{"formula": "TiN(111) with a full next-N-site layer of O, one in three of them bearing H", "case": "band of the skeletal bend at Ti bonded to three N and three O (mixed with the motion of the slab's own bonds; 4 modes per cell), cell covering 0.9 square nanometres", "xc": "rev-vdW-DF2", "remark": "such values missed their lab check in r2SCAN+rVV10; an idealized termination; less sure, as it couples to atoms that were held", "harmonic freq. (intensity-weighted avg.) [cm^-1]": 306}
{"formula": "c-indium oxide", "case": "Al substituting for In, charge 0, S6 symmetry, local vibrational mode: the only one, in a phonon gap", "xc": "PBEsol at r2SCAN's lattice", "remark": "its lab check passed, but had no case like this", "mode frequency (harmonic) [cm^-1]": 275}
{"formula": "cubic Y2O3", "sg": "Ia-3", "case": "N on O's site next to Si on Y's site, charge +4, C1 symmetry, local vibrational mode: the 3rd highest of 6", "xc": "HSE06 at r2SCAN's lattice", "remark": "its lab check passed, but had no case like this", "mode frequency (harmonic) [cm^-1]": 878}
{"formula": "bare Rh(111)", "case": "band of the C-H stretch of CH3 bonded to C (mixed with the C-H stretch of CH2 bonded to C and two Rh; the higher in wavenumber of 2 such; one mode per cell) at the reacting site before the step Et* + H* → C2H6 (earlier: C2H6 dissociates at a bond to H), 1.0 nm² cell", "xc": "r2SCAN+rVV10", "remark": "such values missed their lab check in r2SCAN+rVV10", "harmonic normal-mode frequency [cm^-1]": 3000, "anharmonicity-corrected wavenumber (Morse model) [cm^-1]": 2869, "harmonic band position after H → D exchange [cm^-1]": 2190}
{"formula": "α-cristobalite SiO2(101) slab bearing 4.9 single silanols (≡Si-OH) per square nanometer of surface", "case": "band of the O-H stretch of weakly hydrogen-bonded OH bonded to Al and Si (one mode per cell) at the reacting site before the step Al-O-H* + HfCl4 → Al-O-HfCl3* + HCl (earlier: AlMe3 monomer binds at O-H and loses Me as CH4, then H2O replaces the grafted group's Me with OH, releasing CH4 (twice)), cell covering 1.6 square nanometres", "xc": "rev-vdW-DF2", "remark": "such values missed their lab check in r2SCAN+rVV10", "harmonic normal-mode frequency [cm^-1]": 3426}
{"formula": "O/Ru(0001) at θ = 1/4 ML, hcp hollow sites, (2×2)", "case": "band of the in-plane vibration of H bonded to three Ru (the lower in wavenumber of 2 such; one mode per cell) at the reacting site after the step Pt(MeCp)Me3 → C9H15Pt* + H* (Pt(MeCp)Me3 dissociates at a C-H bond of the ring's methyl), cell covering 1.0 square nanometres", "xc": "r2SCAN+rVV10", "remark": "such values missed their lab check in r2SCAN+rVV10; the product may have lower forms", "harmonic normal-mode frequency [cm^-1]": 762}
{"formula": "diamond-cubic germanium", "case": "complex formed by a substitutional As atom and a substitutional B atom, at the measured lattice, charge 0, C3v symmetry, local vibrational mode: the 2nd highest of 2", "xc": "RPBE", "vibrational wavenumber in the harmonic approximation using a cell with 64 sites and a single k point [cm^-1]": 476}
{"formula": "OH-terminated amorphous InGaZnO4 (6.9 OH nm⁻²)", "case": "band of the bend of OH bonded to Ga and In (the highest in wavenumber of 3 such; one mode per cell) at the reacting site after the step O-H* + O-SiH2(NEt2)* → (O)2SiH2* + HNEt2 (earlier: SiH2(NEt2)2 binds at O-H and loses NEt2 as HNEt2), cell covering 1.2 square nanometres", "xc": "rev-vdW-DF2", "remark": "such values missed their lab check in r2SCAN+rVV10; one small patch, and a learned potential made the glass; the product may have lower forms", "harmonic normal-mode frequency [cm^-1]": 1064}
{"formula": "4H-SiC", "sg": "P63mc", "case": "Cl on C's site next to Mg on Si's site, 4H polytype, charge 0, C1 symmetry, local vibrational mode: the only one, mostly of atoms other than the defect's Mg", "xc": "HSE06 at r2SCAN's lattice", "remark": "may lie within the host's longitudinal optical band", "mode frequency (harmonic) [cm^-1]": 977}
{"formula": "alpha-gallium nitride", "case": "complex formed by Si substituting for Ga and a native N interstitial, charge +1, Cs symmetry, local vibrational mode: the 2nd highest of 11, shared by the defect's N and Si", "xc": "r²SCAN", "mode frequency (harmonic) [cm^-1]": 897, "harmonic vibrational frequency with the defect's ¹⁴N replaced by ¹⁵N [cm^-1]": 879, "wavenumber ν̃ in the harmonic approximation (Si-30 replacing Si-28 on the defect's Si site) [cm^-1]": 890, "harmonic vibrational wavenumber after ¹⁴N → ¹⁵N isotopic substitution of one N atom 1.35 Å from the defect's N [cm^-1]": 895}
{"formula": "clean AlN(10-10)", "case": "band of the antisymmetric C-H stretch of CH3 bonded to N (mixed with the C-H stretch of CH3 bonded to N; the 2nd highest in wavenumber of 3 such; 7 modes per cell) at the reacting site after the step Hf(NMe2)4 → Hf(NMe2)3* + NMe2*, cell covering 0.9 square nanometres", "xc": "GGA-PBEsol", "remark": "the product may have lower forms", "harmonic freq. (intensity-weighted avg.) [cm^-1]": 2927}
{"formula": "β-Si3N4(0001) with 6.0 NH2 and 6.0 NH per nm²", "case": "band of the bend of NH bonded to two Si (one mode per cell) at the reacting site after the step N-H* + N-HfCl3* → (N)2HfCl2* + HCl (earlier: HfCl4 binds at N-H and loses Cl as HCl), 1.5 nm² cell", "xc": "r2SCAN+rVV10", "remark": "such values missed their lab check in r2SCAN+rVV10; the product may have lower forms", "harmonic normal-mode frequency [cm^-1]": 1192, "harmonic band position after H → D exchange [cm^-1]": 1018}